polar orthorhombic HfO₂ (space group Pca2_1) with 3.12% of the cations replaced by Mg and 3.12% by Mo, cell relaxed to zero stress, single Hf₃₀MgMoO₆₄ SQS, all units switched together through Pbcm, oxygen penetrating the cation planes; r2SCAN+rVV10 (remark: this method missed its lab check; real films switch at far lower fields); forward-switching intrinsic Ec, from the steepest gradient of the energy–polarization path: 17.8 MV/cm; intrinsic Ec from the steepest slope of the path (backward): 17.8 MV/cm
ZrO₂ (polar orthorhombic, No. 29) doped with La on 3.12% of cation sites and H on 1.56% of anion sites, cell relaxed to zero stress, single Zr₃₁LaO₆₃H SQS, all units switched together through Pbcm, oxygen penetrating the cation planes; PBEsol (remark: the same calculation in r2SCAN+rVV10 missed its lab check; real films switch at far lower fields); forward-switching intrinsic Ec, from the steepest gradient of the energy–polarization path: 14.2 MV/cm; intrinsic Ec from the steepest slope of the path (backward): 14.3 MV/cm
wurtzite Zn₀.₆₇Mg₀.₃₃O:Ga with 4.17% cation-site substitution and 2.08% of cation sites vacant for charge compensation, fully relaxed, one Zn₂₉Mg₁₆Ga₂O₄₈ SQS, uniform switching through the layered hexagonal (P6_3/mmc) structure; LDA (remark: the same calculation in r2SCAN+rVV10 missed its lab check; real films switch at far lower fields); forward-switching intrinsic Ec, from the steepest gradient of the energy–polarization path: 10.7 MV/cm; intrinsic Ec from the steepest slope of the path (backward): 9.2 MV/cm
o-Hf₀.₅Zr₀.₅O₂ (Pca2₁, polar) with 1.56% of O sites vacant and uncompensated, uniform switching with polar-spacer interchange, (001) film, ε_biax = +2%, one quasirandom Hf₁₆Zr₁₆O₆₃ cell; r2SCAN (remark: the same calculation in r2SCAN+rVV10 missed its lab check; real films switch at far lower fields); forward-switching intrinsic Ec, from the steepest gradient of the energy–polarization path: 26.9 MV/cm; intrinsic Ec from the steepest slope of the path (backward): 21.9 MV/cm
polar orthorhombic HfO₂ (No. 29) with 3.12% of the anions replaced by N and 1.56% of the O sites vacant to balance charge, (111) film strained +2% biaxially, Hf₃₂O₆₁N₂ model cell, polarization reversed uniformly by way of the tetragonal structure; r2SCAN+rVV10 (remark: this method missed its lab check; the tetragonal structure is distorted; real films switch at far lower fields); forward-switching intrinsic Ec, from the steepest gradient of the energy–polarization path: 14.1 MV/cm; intrinsic Ec from the steepest slope of the path (backward): 12.1 MV/cm
Zn/W co-substituted wurtzite GaN with cation-site fractions of 12.5% Zn and 4.17% W, fully relaxed, one Ga₄₀Zn₆W₂N₄₈ SQS, uniform switching through the layered hexagonal (P6_3/mmc) structure; PBEsol (remark: the same calculation in r2SCAN+rVV10 missed its lab check; real films switch at far lower fields); forward-switching intrinsic Ec, from the steepest gradient of the energy–polarization path: 29.2 MV/cm; intrinsic Ec from the steepest slope of the path (backward): 29.5 MV/cm
polar orthorhombic ZrO₂ (space group Pca2₁), (011)-oriented film under -3% epitaxial (biaxial) strain, coherent polarization switching through the tetragonal phase; LDA (remark: the same calculation in r2SCAN+rVV10 missed its lab check; real films switch at far lower fields); forward-switching intrinsic Ec, from the steepest gradient of the energy–polarization path: 10.6 MV/cm; intrinsic Ec from the steepest slope of the path (backward): 10.6 MV/cm
HfO₂:Y (Pca2₁, 6.25% cation-site substitution, 1.56% of O sites vacant for charge balance), uniform switching with polar-spacer interchange, (001) film, ε_biax = +1%, one quasirandom Hf₃₀Y₂O₆₃ cell; LDA (remark: the same calculation in r2SCAN+rVV10 missed its lab check; real films switch at far lower fields); forward-switching intrinsic Ec, from the steepest gradient of the energy–polarization path: 22.7 MV/cm; intrinsic Ec from the steepest slope of the path (backward): 19.6 MV/cm
Si-alloyed polar Pca2₁ Hf₀.₇₅Zr₀.₂₅O₂ with Si on 6.25% of cation sites, cell relaxed to zero stress, single Hf₂₃Zr₇Si₂O₆₄ SQS, all units switched together through Pbcm, oxygen penetrating the cation planes; r2SCAN (remark: the same calculation in r2SCAN+rVV10 missed its lab check; real films switch at far lower fields); forward-switching intrinsic Ec, from the steepest gradient of the energy–polarization path: 20.0 MV/cm; intrinsic Ec from the steepest slope of the path (backward): 20.2 MV/cm
wurtzite GaN with Zn on 16.7% of the cation sites and Sn on 16.7% of the cation sites, stress-free, one quasi-random Ga32Zn8Sn8N48 cell, uniform polarization reversal through the layered hexagonal structure; r2SCAN+rVV10 (remark: this method missed its lab check; real films switch at far lower fields); forward-switching intrinsic Ec, from the steepest gradient of the energy–polarization path: 32.4 MV/cm; intrinsic Ec from the steepest slope of the path (backward): 32.1 MV/cm
polar orthorhombic (Pca21) Hf0.5Zr0.5O2 with Ca on 6.25% of the cation sites and compensating vacancies on 3.12% of the O sites, (001) film at 0% biaxial strain, one quasi-random Hf15Zr15Ca2O62 cell, uniform polarization reversal through the tetragonal structure; r2SCAN+rVV10 (remark: this method missed its lab check; real films switch at far lower fields); forward-switching intrinsic Ec, from the steepest gradient of the energy–polarization path: 8.2 MV/cm; intrinsic Ec from the steepest slope of the path (backward): 1.7 MV/cm
wurtzite AlN with 4.17% Nd on the cation sublattice, fully relaxed, one Al₄₆Nd₂N₄₈ SQS, uniform switching through the layered hexagonal (P6_3/mmc) structure; r2SCAN+rVV10 (remark: this method missed its lab check; real films switch at far lower fields); forward-switching intrinsic Ec, from the steepest gradient of the energy–polarization path: 32.1 MV/cm; intrinsic Ec from the steepest slope of the path (backward): 32.1 MV/cm
Ca/Ti co-substituted wurtzite AlN with cation-site fractions of 16.7% Ca and 16.7% Ti, (0001) epitaxial film, biaxial strain of +1%, alloy modelled by one Al₃₂Ca₈Ti₈N₄₈ SQS, spatially uniform P reversal passing through hexagonal BN-like layers; r2SCAN+rVV10 (remark: this method missed its lab check; real films switch at far lower fields); forward-switching intrinsic Ec, from the steepest gradient of the energy–polarization path: 26.9 MV/cm; intrinsic Ec from the steepest slope of the path (backward): 25.2 MV/cm
polar orthorhombic Hf₀.₅Zr₀.₅O₂ (space group Pca2_1) with 6.25% of the cations replaced by Sc and 3.12% by W, cell relaxed to zero stress, single Zr₁₅Hf₁₄Sc₂WO₆₄ SQS, all units switched together through Pbcm, oxygen penetrating the cation planes; r2SCAN+rVV10 (remark: this method missed its lab check; real films switch at far lower fields); forward-switching intrinsic Ec, from the steepest gradient of the energy–polarization path: 15.7 MV/cm; intrinsic Ec from the steepest slope of the path (backward): 15.7 MV/cm
ZrO₂:In (Pca2₁, 6.25% cation-site substitution, 1.56% of O sites vacant for charge balance), (111) film, +2% biaxial strain, Zr₃₀In₂O₆₃ SQS cell, homogeneous polarization switching via Pbcm with O crossing the cation planes; PBEsol (remark: the same calculation in r2SCAN+rVV10 missed its lab check; real films switch at far lower fields); forward-switching intrinsic Ec, from the steepest gradient of the energy–polarization path: 15.6 MV/cm; intrinsic Ec from the steepest slope of the path (backward): 16.6 MV/cm
wurtzite ZnO with 25% Cd on the cation sublattice, (0001) epitaxial film, biaxial strain of +2%, alloy modelled by one Zn₃₆Cd₁₂O₄₈ SQS, spatially uniform P reversal passing through hexagonal BN-like layers; r2SCAN+rVV10 (remark: this method missed its lab check; real films switch at far lower fields); forward-switching intrinsic Ec, from the steepest gradient of the energy–polarization path: 17.6 MV/cm; intrinsic Ec from the steepest slope of the path (backward): 17.6 MV/cm
Hf₀.₅Zr₀.₅O₂ in the polar orthorhombic Pca2_1 structure with Se substituted on 3.12% of the anion sites, zero stress, single Hf₁₆Zr₁₆O₆₂Se₂ SQS cell, homogeneous polarization switching with polar and spacer layers interchanged; PBEsol (remark: the same calculation in r2SCAN+rVV10 missed its lab check; real films switch at far lower fields); forward-switching intrinsic Ec, from the steepest gradient of the energy–polarization path: 16.4 MV/cm; intrinsic Ec from the steepest slope of the path (backward): 8.9 MV/cm
HfO₂:Be (Pca2₁, 3.12% cation-site substitution, 1.56% of O sites vacant for charge balance), film orientation (001), biaxial strain -2%, one Hf₃₁BeO₆₃ SQS, switching path: uniform, via tetragonal; LDA (remark: the same calculation in r2SCAN+rVV10 missed its lab check; the tetragonal structure is distorted; real films switch at far lower fields); forward-switching intrinsic Ec, from the steepest gradient of the energy–polarization path: 16.7 MV/cm; intrinsic Ec from the steepest slope of the path (backward): 16.5 MV/cm
Hf₀.₅Zr₀.₅O₂ in the polar orthorhombic Pca2_1 structure with S substituted on 1.56% of the anion sites, fully relaxed, one Hf₁₆Zr₁₆O₆₃S SQS, uniform switching through the tetragonal P4_2/nmc structure; r2SCAN+rVV10 (remark: this method missed its lab check; real films switch at far lower fields); forward-switching intrinsic Ec, from the steepest gradient of the energy–polarization path: 13.5 MV/cm; intrinsic Ec from the steepest slope of the path (backward): 14.2 MV/cm
Li/Y co-substituted wurtzite ZnO with cation-site fractions of 4.17% Li and 4.17% Y, fully relaxed, one Zn₄₄Li₂Y₂O₄₈ SQS, uniform switching through the layered hexagonal (P6_3/mmc) structure; PBEsol (remark: the same calculation in r2SCAN+rVV10 missed its lab check; real films switch at far lower fields); forward-switching intrinsic Ec, from the steepest gradient of the energy–polarization path: 15.4 MV/cm; intrinsic Ec from the steepest slope of the path (backward): 15.6 MV/cm
polar orthorhombic (Pca21) ZrO2 with La on 6.25% of the cation sites and Ta on 6.25% of the cation sites, (001) film at 0% biaxial strain, one quasi-random Zr28La2Ta2O64 cell, uniform polarization reversal with the polar and spacer layers swapping roles; LDA (remark: the same calculation in r2SCAN+rVV10 missed its lab check; real films switch at far lower fields); forward-switching intrinsic Ec, from the steepest gradient of the energy–polarization path: 7.2 MV/cm; intrinsic Ec from the steepest slope of the path (backward): 7.8 MV/cm
wurtzite GaN with Mg on 8.33% of the cation sites and Si on 8.33% of the cation sites, (0001) film at 0% biaxial strain, one quasi-random Ga40Mg4Si4N48 cell, uniform polarization reversal through the layered hexagonal structure; r2SCAN (remark: the same calculation in r2SCAN+rVV10 missed its lab check; real films switch at far lower fields); forward-switching intrinsic Ec, from the steepest gradient of the energy–polarization path: 43.7 MV/cm; intrinsic Ec from the steepest slope of the path (backward): 42.9 MV/cm
polar orthorhombic HfO₂ (space group Pca2_1) with 6.25% of the cations replaced by Ba and 12.5% by Nb, fully relaxed, one Hf₂₆Nb₄Ba₂O₆₄ SQS, uniform switching through the tetragonal P4_2/nmc structure; r2SCAN (remark: the same calculation in r2SCAN+rVV10 missed its lab check; real films switch at far lower fields); forward-switching intrinsic Ec, from the steepest gradient of the energy–polarization path: 11.1 MV/cm; intrinsic Ec from the steepest slope of the path (backward): 12.8 MV/cm
ZrO₂ (polar orthorhombic, No. 29) doped with La on 3.12% of cation sites and Cl on 1.56% of anion sites, fully relaxed, one Zr₃₁LaO₆₃Cl SQS, uniform switching through the tetragonal P4_2/nmc structure; r2SCAN (remark: the same calculation in r2SCAN+rVV10 missed its lab check; real films switch at far lower fields); forward-switching intrinsic Ec, from the steepest gradient of the energy–polarization path: 11.1 MV/cm; intrinsic Ec from the steepest slope of the path (backward): 9.8 MV/cm
ZrO₂ (polar orthorhombic, No. 29) doped with Sc on 6.25% of cation sites and Cl on 3.12% of anion sites, zero stress, single Zr₃₀Sc₂O₆₂Cl₂ SQS cell, homogeneous polarization switching with polar and spacer layers interchanged; r2SCAN+rVV10 (remark: this method missed its lab check; real films switch at far lower fields); forward-switching intrinsic Ec, from the steepest gradient of the energy–polarization path: 10.2 MV/cm; intrinsic Ec from the steepest slope of the path (backward): 1.0 MV/cm
HfO₂:Sc (Pca2₁, 6.25% cation-site substitution, 1.56% of O sites vacant for charge balance), (001) film, 0% biaxial strain, Hf₃₀Sc₂O₆₃ SQS cell, homogeneous polarization switching via Pbcm with O crossing the cation planes; PBEsol (remark: the same calculation in r2SCAN+rVV10 missed its lab check; real films switch at far lower fields); forward-switching intrinsic Ec, from the steepest gradient of the energy–polarization path: 18.6 MV/cm; intrinsic Ec from the steepest slope of the path (backward): 18.6 MV/cm
Hf₀.₅Zr₀.₅O₂ (polar orthorhombic, No. 29) doped with Al on 6.25% of cation sites and F on 3.12% of anion sites, fully relaxed, one Hf₁₅Zr₁₅Al₂O₆₂F₂ SQS, uniform switching through the tetragonal P4_2/nmc structure; PBEsol (remark: the same calculation in r2SCAN+rVV10 missed its lab check; the tetragonal structure is distorted; real films switch at far lower fields); forward-switching intrinsic Ec, from the steepest gradient of the energy–polarization path: 11.4 MV/cm; intrinsic Ec from the steepest slope of the path (backward): 11.2 MV/cm
HfO₂:Lu (Pca2₁, 6.25% cation-site substitution, 1.56% of O sites vacant for charge balance), (111) film, 0% biaxial strain, Hf₃₀Lu₂O₆₃ SQS cell, homogeneous polarization switching via Pbcm with O crossing the cation planes; PBEsol (remark: the same calculation in r2SCAN+rVV10 missed its lab check; real films switch at far lower fields); forward-switching intrinsic Ec, from the steepest gradient of the energy–polarization path: 19.6 MV/cm; intrinsic Ec from the steepest slope of the path (backward): 18.9 MV/cm
ZrO₂:Eu (Pca2₁, 6.25% cation-site substitution, 1.56% of O sites vacant for charge balance), zero stress, single Zr₃₀Eu₂O₆₃ SQS cell, homogeneous polarization switching with polar and spacer layers interchanged; r2SCAN (remark: the same calculation in r2SCAN+rVV10 missed its lab check; real films switch at far lower fields); forward-switching intrinsic Ec, from the steepest gradient of the energy–polarization path: 5.0 MV/cm; intrinsic Ec from the steepest slope of the path (backward): 5.1 MV/cm
o-ZrO₂ (Pca2₁, polar) with 1.56% of O sites vacant and uncompensated, (111)-oriented film under -2% in-plane biaxial strain, Zr₃₂O₆₃ cell, homogeneous polarization reversal in which the polar layers become spacers and the spacers become polar; LDA (remark: the same calculation in r2SCAN+rVV10 missed its lab check; real films switch at far lower fields); forward-switching intrinsic Ec, from the steepest gradient of the energy–polarization path: 9.2 MV/cm; intrinsic Ec from the steepest slope of the path (backward): 9.6 MV/cm
polar orthorhombic (Pca21) Hf0.25Zr0.75O2 with Al on 6.25% of the cation sites and compensating vacancies on 1.56% of the O sites, stress-free, one quasi-random Zr23Hf7Al2O63 cell, uniform polarization reversal with the polar and spacer layers swapping roles; LDA (remark: the same calculation in r2SCAN+rVV10 missed its lab check; real films switch at far lower fields); forward-switching intrinsic Ec, from the steepest gradient of the energy–polarization path: 5.8 MV/cm; intrinsic Ec from the steepest slope of the path (backward): 3.7 MV/cm
Zn/Si co-substituted wurtzite Al₀.₆₇Sc₀.₃₃N with cation-site fractions of 2.08% Zn and 2.08% Si, fully relaxed, one Al₃₀Sc₁₆SiZnN₄₈ SQS, uniform switching through the layered hexagonal (P6_3/mmc) structure; r2SCAN+rVV10 (remark: this method missed its lab check; real films switch at far lower fields); forward-switching intrinsic Ec, from the steepest gradient of the energy–polarization path: 12.6 MV/cm; intrinsic Ec from the steepest slope of the path (backward): 11.9 MV/cm